Simulation summary

* Ti₃Bi₂ (space group R3̄m), (0001) surface, outermost layer 2 Bi, subsurface Bi: r²SCAN work function Φ 4.61 eV